DFT results

Within MACE-MPA-0 (machine-learned potential), a neutral Ti vacancy in trigonal CrTiHfN$_{3}$ (P3m1) (24-atom host supercell, chemical potentials taken from the elemental phases) (remark: not the ground state) is found to have a formation energy of 3.18 eV.
Within r²SCAN+SOC, a neutral N interstitial in hexagonal La$_{2}$RhSi$_{3}$ (P6/mmm) (24-atom host supercell, chemical potentials taken from the elemental phases) is found to have a formation energy of -0.09 eV.
Within MS0, a neutral Bi vacancy (site 1 of 2) in rhombohedral NaRuBi$_{2}$O$_{6}$ (R3) (30-atom host supercell, chemical potentials taken from the elemental phases) (remark: doubtful: it includes the strain energy of another functional's geometry) is found to have a formation energy of 4.11 eV.
Neutral Mg on the In site in hexagonal Mg$_{2}$Ni$_{3}$In (P6$_{3}$/mmc) (36-atom host supercell, chemical potentials taken from the elemental phases) was studied in r²SCAN, where its formation energy equals 0.38 eV.